| Formula | Symmetry | Theory | Result |
|---|---|---|---|
| CuMn5Cl12 | C2/m | r2SCAN+U+rVV10 | electron mass within layers 8.1 m_e; electron density of states mass 9.8 m_e; effective density of conduction states at 300 K 7.8e+20 per cm³; distance to the next conduction band of its spin 3.70 eV; distance to the conduction bottom of the other spin 3.08 eV; hole mass 6.5 m_e |
| AgTaO(SeO3)2 | Cmcm | r2SCAN+rVV10 | electron mass within layers 1.1 m_e; electron density of states mass 3.3 m_e; effective density of conduction states at 300 K 1.5e+20 per cm³; distance to the next conduction band 0.00 eV; hole mass 7.1 m_e; hole mass within layers 4.9 m_e |
| AlSeI | Pca2_1 | r2SCAN+rVV10 | electron mass within layers 0.73 m_e; electron density of states mass 4.2 m_e; effective density of conduction states at 300 K 2.1e+20 per cm³; distance to the next conduction band 0.00 eV; hole mass 2.7 m_e; hole mass within layers 2.2 m_e |
| SrEuBr4 | P2/m | r2SCAN+rVV10 | electron mass within layers 0.54 m_e; electron density of states mass 0.36 m_e; effective density of conduction states at 300 K 5.4e+18 per cm³; distance to the next conduction band of its spin 0.06 eV; distance to the conduction bottom of the other spin 0.28 eV; hole mass within layers 38 m_e |
| GaAl2Te3 | C2/m | r2SCAN+rVV10 | electron mass within layers 0.24 m_e; electron density of states mass 0.49 m_e; effective density of conduction states at 300 K 8.7e+18 per cm³; distance to the next conduction band 0.44 eV; hole mass 1.0 m_e; hole mass within layers 1.3 m_e |
| Sr(H2PO2)2 | C2/c | r2SCAN+rVV10 | electron mass within layers 1.6 m_e; electron density of states mass 3.0 m_e; effective density of conduction states at 300 K 1.3e+20 per cm³; distance to the next conduction band 0.00 eV; hole mass 3.6 m_e; hole mass within layers 3.5 m_e |
| Pb2CdO2BrCl | Cm | r2SCAN+rVV10 | electron mass within layers 0.37 m_e; electron density of states mass 0.86 m_e; effective density of conduction states at 300 K 2e+19 per cm³; distance to the next conduction band 0.56 eV; hole mass 1.4 m_e; hole mass within layers 1.3 m_e |
| C10H10Cd2N4O10 | P2_1/c | r2SCAN+rVV10 | electron mass within layers 18 m_e; electron density of states mass 18 m_e; effective density of conduction states at 300 K 1.9e+21 per cm³; distance to the next conduction band 0.00 eV; hole mass 41 m_e; hole mass within layers 36 m_e |
| TlGeSbO4 | P21/m | r2SCAN+rVV10 | electron mass within layers 0.76 m_e; electron density of states mass 2.4 m_e; effective density of conduction states at 300 K 9.1e+19 per cm³; distance to the next conduction band 0.25 eV; hole mass 1.7 m_e; hole mass within layers 1.5 m_e |
| CaN2Br2 | C2/m | r2SCAN+rVV10 | electron mass within layers 0.84 m_e; electron density of states mass 2.4 m_e; effective density of conduction states at 300 K 9.3e+19 per cm³; distance to the next conduction band 0.17 eV; hole mass 4.4 m_e; hole mass within layers 3.0 m_e |
| PbHSe | P2_1/c | r2SCAN+rVV10 | electron mass within layers 0.16 m_e; electron density of states mass 0.77 m_e; effective density of conduction states at 300 K 1.7e+19 per cm³; distance to the next conduction band 0.32 eV; hole mass 0.24 m_e; hole mass within layers 0.16 m_e |
| NaCu2HfCl8 | P-1 | r2SCAN+rVV10 | electron mass within layers 12 m_e; electron density of states mass 11 m_e; effective density of conduction states at 300 K 8.9e+20 per cm³; distance to the next conduction band of its spin 2.35 eV; hole mass 3.3 m_e; hole mass within layers 2.2 m_e |